Calculated properties

formula, symmetry, case, method, remark, result
In_5 on clean TiN(100), -, unreacted with the surface, r2SCAN+rVV10, "this method missed its lab check; a larger cell may hold a lower, longer shape", energy of the heaped or upright form less the flat-lying form 0.33 eV
*CH₂CHCH → *CH₂CCH + *H over Cu(111), -, -, harmonic transition-state theory on RPBE//rev-vdW-DF2, -, "log10(kf/s⁻¹) at 200 °C 1.3; log10(kf/s⁻¹) at 300 °C 3.4; log10(kf/s⁻¹) at 400 °C 4.9; log₁₀(k_−1/s⁻¹), reverse step, per site with θ = 1 for each reacting adsorbate, T = 300 °C 5.2"
V_O near the nitrided SiO₂/polar-face 4H-SiC interface, -, "0.4 Å into the amorphous SiO2 from interface 1, the Si face, (0001), of 4H-SiC against nitrided SiO2, total charge 0, reaction: Si-Si + H2O → Si-OH + H-Si", r2SCAN + harmonic transition-state theory, "one path at one site in one model; may include a change elsewhere in the stack; an end point may not be fully relaxed; only H's modes are counted, with one too many at the saddle; no tunnelling; not checked against measurements", hydrogen/deuterium rate ratio of the forward reaction at 125 °C 2.3; hydrogen/deuterium rate ratio of the forward reaction at 400 °C 1.6; kH/kD for the reverse reaction at 125 °C 1.1; kH/kD for the reverse reaction at 400 °C 1.0
6R-calcium digermanide, No. 166, r2SCAN structure, r2SCAN + SOC, -, "specific Sharvin conductance, (0001) plane 0.0567 ×10¹⁵ S/m²; specific Sharvin conductance, (101̄0) plane 0.0755 ×10¹⁵ S/m²; specific Sharvin conductance, (112̄0) plane 0.0756 ×10¹⁵ S/m²; specific Sharvin conductance, (101̄1) plane 0.0759 ×10¹⁵ S/m²"
Ir-Al compound IrAl, No. 221, -, DFT-r2SCAN, not checked against measurements, bulk ballistic conductance per unit area along [010] at 300 K 0.322 ×10¹⁵ S/m²
a-Si:H with 10 at.% H (H₁₂Si₁₀₈ model), -, "reaction Si-H + H2O → Si-OH + H2 of one molecule with one Si-H bond, at one 1.49 Å bond picked as typical, with the attacked Si bonded to H at 1.49, H at 1.49, Si at 2.30 and Si at 2.30 Å, and the leaving H to 1 Si", r2SCAN on r2SCAN+rVV10 geometries, not checked against measurements; a learned potential made the glass; some cells of the glass have a lower form, ΔE(free molecule + empty glass → pre-reaction complex) 0.64 eV
interstitial Ru in amorphous Ta₅₀C₂₅N₂₅, -, "relaxed from the largest voids, mean over sites", DFT-r2SCAN, a learned potential made the glass, "net Bader charge on Ru in the relaxed resting position -0.20 e; Bader atomic volume of Ru in the relaxed resting position 15.2 Å³; magnetic moment of Ru at its equilibrium site 0.0 Bohr magnetons; shortest Ru–X distance (X = any atom), relaxed geometry 2.10 Å"
Si₃₆F₈O₆₈ model of FSG (SiOF) containing 7 atom % F, -, "one He atom, at one cell's bottleneck, in a ring of 9 Si and 9 O atoms, centred 1.73 Å from the nearest atom of the undisturbed glass, closest contact He to F 2.23 Å", rev-vdW-DF2 on r2SCAN+rVV10 geometries, not checked against measurements; the glass is a bond-switching model, "overall permeation barrier along the optimal minimum-energy path (MEP) through the glass, referenced to the isolated gas species 0.27 eV; activation energy for diffusion, from the most stable site to the top of the easiest path through the glass 0.33 eV"
non-crystalline sp² BN, -, "reaction B-N + HF → B-F + H-N of one molecule with one B-N bond, at one 1.42 Å bond picked as typical, with the attacked B bonded to 3 N, and the leaving N to 3 B at angles of 102° and 115° to the bond", r2SCAN+rVV10, the glass is a bond-switching model, calculated zone-centre energy gap of the cell prior to the molecule's arrival 2.60 eV
adsorbed CH₃N(C)CH₃ on Al/Ni-terminated NiAl(110), -, -, optB88-vdW//rev-vdW-DF2, the same calculation in rev-vdW-DF2 missed its lab check, "energy of formation from CH₄(g), NH₃(g) and H₂(g) 3.23 eV"
gas-phase reaction ZnH(NEt2) → ZnH2 + EtN=CHMe, -, -, CCSD(T)//PBE0-D3(BJ), not checked against measurements, ΔH‡_298K for a single step 163.2 kJ mol⁻¹
an isolated pair of neutral Zn and Xe atoms, -, "lowest electronic state found, head-on collision, by centre-of-mass energy", scalar-relativistic ωB97M-V, not checked against measurements, closest-approach distance at 1 eV 2.588 Å; closest-approach distance at 3 eV 2.177 Å; closest-approach distance at 10 eV 1.770 Å; closest-approach distance at 30 eV 1.448 Å; closest-approach distance at 100 eV 1.133 Å; closest-approach distance at 300 eV 0.890 Å
amorphous Al2O3 with 7.2 OH per nm², -, "reaction OH* + PhCOOH → C7H5O2* + H2O (PhCOOH = benzoic acid), 1.11 nm² cell", HSE06-D3(BJ)//r2SCAN+rVV10, not checked against measurements; one patch of a glass that a learned potential made; other bonds change too; the slab has a lower form, "reaction energy to the fully separated products, referenced to the separated reactants -0.92 eV; product desorption energy 0.32 eV"
gas-phase dissociative electron attachment e⁻ + SnMe2(iPr) → SnMe2⁻ + iPr, -, -, ωB97M-V//ωB97X-D3(BJ), not checked against measurements, thermochemical threshold Eth(0 K) 0.62 eV
α-cristobalite SiO₂(101) surface with 4.9 single silanol groups per nm², -, "surface O atom (bonded to Si, and to W of the adsorbate; 0.4 Å below the adsorbate-free surface's top heavy atom) beside the adsorbed product of the step O-H* + W(NtBu)2(NMe2)2 → O-W(NtBu)2(NMe2)* + HNMe2, coverage 0.61 per nm²", r2SCAN ΔSCF on r2SCAN+rVV10 geometries, "its lab check passed, but had no case like this; the product may have lower forms", "O 1s BE (vs. E_vac of the adsorbate-free surface, one-point calibration to experiment) 536.93 eV; EB(O 1s) − EB(substrate O 1s) -1.04 eV; ΔBE_initial(O 1s) vs. substrate peak -0.16 eV; final-state contribution to the O 1s core-level shift relative to the substrate peak -0.88 eV"
molybdenum borocarbide, No. 63, "r2SCAN structure, axes c < a < b", PBEsol + Boltzmann transport with a constant relaxation time, the same calculation in r2SCAN missed its lab check on Hall coefficients for a constant mean free path; the lattice has imaginary phonons at 295 K in one or more functionals; so anisotropic that a polycrystal's value can lie far from the mean, "low-field Hall coefficient R0 for H ∥ a at T = 295 K -1.81 ×10⁻¹⁰ m³/C; initial slope dρ_H/dB of the ordinary Hall resistivity for B ∥ b at 295 K (negative if electron-like) -1.36 ×10⁻¹⁰ m³/C; 295 K low-field ordinary Hall coefficient (B along c, electrons negative, holes positive) -2.42 ×10⁻¹⁰ m³/C; directionally averaged low-field Hall coefficient R0 at T = 295 K -1.86 ×10⁻¹⁰ m³/C"
reaction RhCp(CO)2* → Rh(CO)2* + (Cp)* on Rh(111) precovered with 1.3 (Cp) per nm², -, 1.57 nm² cell, harmonic transition-state theory on rev-vdW-DF2, "this method missed its lab check on clean surfaces' barriers; it may split as it lands; DFT didn't follow the whole path; may be too fast, as any rise to the separated fragments isn't counted", log10(kf/s⁻¹) at 200 °C 7.3; log10(kf/s⁻¹) at 300 °C 8.2; log10(kf/s⁻¹) at 400 °C 8.9
unimolecular decomposition SiF₂(NiPr₂)⁻ → NiPr₂ + SiF₂⁻ in vacuum, -, -, ωB97M-V//ωB97X-D3(BJ), not checked against measurements, energy change on dissociation at 0 K 3.49 eV
polar orthorhombic (Pca21) ZrO2 with In on 12.5% of the cation sites and Ta on 12.5% of the cation sites, -, "stress-free, one quasi-random Zr24In4Ta4O64 cell, uniform polarization reversal through the tetragonal structure", r2SCAN+rVV10, this method missed its lab check; real films switch at far lower fields, "Ec,int from the path's maximum slope, forward direction 8.0 MV/cm; intrinsic coercive field for backward switching, from the steepest slope of the energy path 14.0 MV/cm"
non-crystalline Ga-Zn oxide of metal composition Ga:Zn = 1:5, -, "O atom (bonded to 3 Zn; 3.25 Å from the defect) at interstitial H (charge -1; as H on metal; nearest metals Zn at 1.6 Å, Zn at 1.7 Å, Zn at 2.2 Å, Zn at 2.8 Å and Zn at 3.2 Å)", DFT-r2SCAN, "not checked against measurements; a learned potential made the glass; usually not the lowest form at this charge; includes a lasting rearrangement of the glass; without the cell's charged background, about 0.2 eV higher per unit of positive charge; with the core hole its sign may differ", "initial-state O 1s core-level binding energy shift relative to the O average in the defect-free film -0.94 eV; O 1s binding energy shift without final-state effects, relative to the same atom in the absence of the defect -0.22 eV"
amorphous In-Ga-Zn-O (In:Ga:Zn = 1:3:2), -, H on metal at interstitial H (charge -1), LAK on r2SCAN geometries, "such values missed their lab check, which had only other elements; a learned potential made the glass; some sites aren't minima in HSE06; some sites include a lasting rearrangement of the glass; most sites probably have a lower form", "absolute ²H quadrupole coupling constant C_Q, averaged over 20 sites 0.064 MHz; smallest absolute ²H quadrupole coupling constant C_Q among 20 sites 0.037 MHz; ²H quadrupole coupling e²qQ/h (C_Q), largest magnitude among 20 sites 0.086 MHz; ²H NQCC (C_Q) magnitude scatter (1σ, N = 20 sites) 0.015 MHz; size of the quadrupole coupling C_Q of ²H (mean over the 4 sites where it's bonded to 1 Ga) 0.077 MHz; size of the quadrupole coupling C_Q of ²H (mean over the 3 sites where it's bonded to 1 Ga and 1 Zn) 0.069 MHz"
monoclinic hafnium oxide, No. 14, "hydrogen in an interstitial position (Hᵢ), in the lowest form on its migration path", DFT-PBEsol, a rival form or path lies close; not checked against measurements, "relaxation volume for q = +1, EF at the VBM -0.6 Å³; relaxation volume (charge state +1, electron reservoir at the CBM) 0.9 Å³"
clean Ru(0001), -, "band of the skeletal bend at C bonded to two C and N (mixed with the skeletal bend at CH bonded to two C and Ru; the 3rd highest in wavenumber of 3 such; one mode per cell) at the reacting site after the step aniline → NHPh* + H* (aniline dissociates at a bond to H), 1.0 nm² cell", rev-vdW-DF2, such values missed their lab check in r2SCAN+rVV10; the product may have lower forms, harmonic frequency 394 cm⁻¹
substitutional nitrogen impurity (N_O) in an amorphous oxide of In and Ga in the atomic ratio 1:2, -, mean over 3 sites with 3 Ga around the replaced O, DFT-HSE06, "a learned potential made the glass; not checked against measurements, and a related check on crystals missed", (+/−) level relative to the valence band maximum 1.92 eV